First-principles data

Q: What does HSE06 give for a Zn(Sn)-Va(O) pair in tetragonal rutile tin dioxide (charge +1, spin 1/2, about Cs symmetry, nucleus: Sn with 6 O at 2.02 to 2.15 Å, 2.15 Å from the atom with the most spin) (remark: the isotropic part lacks core polarization)?
A: The tin-119 hyperfine tensor eigenvalue with the smallest absolute value is 138 MHz, the intermediate-magnitude principal component of the tin-119 hyperfine interaction is 140 MHz and the principal ¹¹⁹Sn hyperfine coupling constant of largest magnitude is 156 MHz.